[ωB97X-D3(BJ) (ωB97X-V for some structures)] gas-phase reaction Ru(C6H6) + Si(OH)3(Si(OH)3) → Ru(Si(OH)3)2(C6H6), second reactant: a molecular model of an oxygen vacancy, which is an Si-Si bond; surface modeled: silica (remark: the new group bends back onto the metal, which a surface may not allow): entropy of reaction at 298 K and 1 bar = -214.1 J/(mol K), zero-point energy correction to the reaction enthalpy = 15.5 kJ/mol
[PBEsol (partly with r²SCAN force constants) + T-matrix and Boltzmann transport] monoclinic HfO2 in P21/c, interstitial H, charge -1, no free-carrier scattering, 1e20 defects/cm³ (remark: the same calculation in r2SCAN missed its lab check on dopants that give free carriers; the defect's scattering is probably a little low; the host's anharmonic force constants fit less well than usual): mean phonon scattering rate at 1.5 THz due solely to defect-induced IFC changes = 2.6 ns⁻¹, mean phonon scattering rate at 2 THz due solely to defect-induced IFC changes = 17 ns⁻¹, mean phonon scattering rate at 3 THz due solely to defect-induced IFC changes = 37 ns⁻¹, mean phonon scattering rate at 4 THz due solely to defect-induced IFC changes = 40 ns⁻¹, mean phonon scattering rate at 6 THz due solely to defect-induced IFC changes = 61 ns⁻¹, mean phonon scattering rate at 8 THz due solely to defect-induced IFC changes = 88 ns⁻¹
[r²SCAN-D4/SMD//B3LYP-D4] aqueous Si–N hydrolysis of the Si(OH)₃-NH₂ cluster model of SiN_x with water as the attacking species, 4 further explicit waters, in pure water, associative path (remark: this method missed its lab check): ΔG of the reactant complex vs. separated reactants (25 °C) = 0.6 kJ/mol, relative Gibbs energy of TS1 (Si-O bond forming and H transfer, 25 °C, separated reactants taken as zero) = 34.7 kJ/mol, ΔG of the first intermediate (adduct) vs. separated reactants at 25 °C = 32.4 kJ/mol, relative free energy at 25 °C of the adduct formed as the second intermediate, with the sum of the isolated reactants set to zero = -12.9 kJ/mol, ΔG(separated reactants → Si-N cleavage TS3) at 25 °C = -0.2 kJ/mol, G_rel of the product complex (25 °C, reference: infinitely separated reactants) = -39.8 kJ/mol
[HSE06] defect complex of an oxygen vacancy and an added fluorine atom near the a-HfO₂/a-InGa₃Zn₂O₈ heterointerface, 0.2 Å into the amorphous HfO2 from interface 1 (remark: one site in one model; shallow levels aren't counted): charge state stable throughout the band gap of amorphous InGa₃Zn₂O₈ = 1 e
[PBE0-D3(BJ)/SMD//B3LYP-D4] Si–Br bond-breaking reaction in water between NH₃ and the Si(SiH₃)₃–Br cluster model of halogen-etched Si, 3 further explicit waters, etchant at 1 mol/L, associative path (remark: this method missed its lab check; the change with temperature is unreliable): log10 of the reaction rate per bond in 1/s from the Eyring equation at 80 °C with 1 M etchant = 4.4
[r2SCAN] W in Pm-3n, F trapped at a vacancy, the lowest of the inequivalent W sites, F next to 3 W: QTAIM atomic charge q(F) = -0.77 e, QTAIM atomic basin volume of F = 8.9 Å³
[rev-vdW-DF2] bond scission of adsorbed SiH₃N(CH₃)₂ that gives N(CH₃)₂* and SiH₃* on the Si-terminated (101̄2) surface of NbSi₂ (remark: this method missed its lab check; the saddle has no imaginary mode on a rigid slab; it probably has a faster way to split): ETS − EIS, with the adsorbed reactant as initial state = 0.31 eV, ETS − E(gas-phase reactant) = -1.40 eV
[r2SCAN] zinc-blende GaAs in F-43m, Sn on As's site, in its lowest form at each charge: algebraically smallest eigenvalue of Pij, the elastic dipole tensor, in the 0 charge state (positive if the crystal expands) = 1.5 eV, intermediate eigenvalue of the elastic dipole tensor in charge state 0 (positive for lattice expansion) = 7.8 eV, maximum eigenvalue of the elastic dipole tensor Pij for q = 0 (positive = expansive) = 7.8 eV